* In2Te(01-11) surface (P-3m1, #164), top layer In2Te, then In2Te: r²SCAN+rVV10 mean tensile surface stress (τ11 + τ22)/2 -0.2 N/m
* Y2ZnSe4 (Fd-3m), Se on Zn's site: r²SCAN+rVV10 with HSE06 band edges (remark: further charges may be stable) double donor level (2+/1+) above Ev 0.12 eV, double donor level (2+/1+) below Ec 0.94 eV, donor level (1+/0) above Ev 0.28 eV, donor level (1+/0) below Ec 0.77 eV
* NiGa2SnO6(11-20) surface (R3, #146), top layer O, then O and O and, on the other side, top layer O, then O, O and NiGa2Sn: r²SCAN+U surface energy γ̄ (mean of top and bottom surfaces) 1.71 J m⁻², occupied surface-state energy relative to the VBM 1.25 eV, E_CBM − ESS (lowest unoccupied surface state) 0.18 eV, average tensile surface stress (τ11 + τ22)/2 1.3 N/m
* ordered AgCd0.5Zn1.5GaS4(001) surface (P1, #1), top layer AgGaS2, then S, from the bulk band edges: r²SCAN E_vac − E_VBM 6.13 eV
* Ge4Se9 (Pca21), I on Se's site, site 4a at 0.15 0.3 0.09, in the growth that favours it most: r²SCAN+rVV10 with HSE06 band edges formation energy E_f of the defect with charge +1 for a Fermi level at the top of the valence band 0.93 eV, formation energy E_f of the defect with charge 0 for a Fermi level at the top of the valence band 2.11 eV, formation energy E_f of the defect with charge -1 for a Fermi level at the top of the valence band 3.43 eV
* trigonal ordered AgGa0.5Al0.5O2 (P-3m1), Dy substitutional on Ag, in equilibrium with the competing phases the host would decompose into: r²SCAN with HSE06 band edges (remark: further charges may be stable) ΔHf (EF = E_VBM + Eg/2) 5.08 eV
* BaYCuTe3 (Cmcm), (001) surface, ending in half a plane of BaCuTe over Te, from the bulk band edges: r²SCAN+rVV10 E_vac − E_VBM 4.39 eV
* zinc blende cadmium telluride (F-43m, #216), H_{i} diffusion, -1 charge state: r²SCAN barrier to long-range migration in three dimensions 0.80 eV
* ThRhGa(10-10) surface (P-62m, #189), top layer Th, then Rh: r²SCAN vertical relaxation of surface thorium (negative towards the centre of the slab) -0.23 Å
* KSb2(PO4)(SO4)2(001) surface (P-1, #2), top layer O, then S, 2 O, O and K, from the bulk band edges: r²SCAN E_vac − E_VBM 8.60 eV
* α-gallium germanium telluride, vacant Te site (Va_{Te}): DD-RSH-CAM acceptor level (0/1-) above Ev 0.65 eV, acceptor level (0/1-) below Ec 0.34 eV, double acceptor level (1-/2-) above Ev 0.68 eV, double acceptor level (1-/2-) below Ec 0.31 eV
* Sc6TeO12 (R-3, #148), vacant Te site (Va_{Te}): r²SCAN with HSE06 band edges (remark: further charges may be stable) spectral width of the emission at T = 300 K (e⁻ capture, initial q = -5) 0.68 eV
* hexagonal lanthana, Hf–vacancy complex (Hf_{La}–Va_{La}): HSE (remark: Hf_La–v_La(-4) may not be converged) total magnetization for charge state q = -4 0 μ_B
* ordered CoSe0.5S0.5 (P2, #3): r²SCAN+rVV10 volume per atom 17.5 Å³ per atom
* KCuS (Pnma, #62), Ba incorporated on the K sublattice (Ba_{K}): r²SCAN+rVV10 with HSE06 band edges donor level (1+/0) above Ev 2.66 eV, donor level (1+/0) below Ec 0.28 eV
* TmAgSe2 (P212121), self-trapped electron: r²SCAN (remark: no self-trapped carrier was found) energy gain of the trapped state over the delocalized state 0.00 eV